{"formula": "Zr3TeSe2", "sg": "R32, #155", "xc": "RPA@r2SCAN", "energy of mixing ΔE_mix (reference states: ZrTe and ZrSe, both in space group P-6m2) [meV atom⁻¹]": 49.84}